Calculations on Al5IrPt4 (#83) with PET-MAD-S 1.6 (machine-learned potential) yield a ΔHf of -1.00 eV atom⁻¹.
With PBEsol, we obtain for Al5Cu (#123) an electrical resistivity at 300 K of 4.5 micro-ohm cm.